HgCd3S4 in P-43m
functional: r2SCAN+rVV10
formation energy: -0.64 eV/atom

CaNi5 in P6/mmm
functional: DFT (r2SCAN)
formation energy: -0.08 eV/atom